TiMoTe$_2$Se$_2$ (space group P-6m2) was studied in r²SCAN+rVV10, where its density of states within about 0.2 eV of the Fermi level equals 0.438 states/eV per atom.
Within PBE, HfWTi$_2$Si$_4$ (space group Pm) (+3% biaxial (010) strain at constant perpendicular cell length) is found to have a density of states within about 0.2 eV of the Fermi level of 0.568 states/eV per atom, an energy relative to the unstrained cell of 29.29 meV/atom and a mean in-plane stress, positive in tension of 9.694 GPa.
CuBiO2 (space group R-3m) was studied in SCAN (remark: doubtful), where its density of states within about 0.2 eV of the Fermi level equals 0.104 states/eV per atom.
LiAgSn2 (space group P-3m1) was studied in PW91, where its density of states within about 0.2 eV of the Fermi level equals 0.387 states/eV per atom and its mean Fermi velocity equals 9.295 10⁵ m/s.
Within LDA, Ga$_3$Al$_2$N$_4$As (space group R3m) (remark: doubtful) is found to have a density of states within about 0.2 eV of the Fermi level of 0.109 states/eV per atom.
Within rev-vdW-DF2, CrNbS4 (space group P-6m2) (+0.5% biaxial strain in the (0001) plane) (remark: doubtful) is found to have a density of states within about 0.2 eV of the Fermi level of 0.494 states/eV per atom, an energy relative to the unstrained cell of 0.693 meV/atom and a mean in-plane stress, positive in tension of 1.180 GPa.
Within revPBE, ZrTaCSi (space group R3m) is found to have a density of states within about 0.2 eV of the Fermi level of 0.634 states/eV per atom and a mean Fermi velocity of 4.108 10⁵ m/s.
Within r²SCAN+rVV10, ordered TiSi$_{0.5}$Ge$_{0.5}$ (space group C2/m) (under biaxial strain of -3.6% in the (010) plane) is found to have a density of states within about 0.2 eV of the Fermi level of 0.437 states/eV per atom.